When TiNbRu2 in #225 is calculated with LDA (remark: doubtful), the D(E) averaged from about 0.2 eV below to about 0.2 eV above EF is 0.816 states/eV per atom.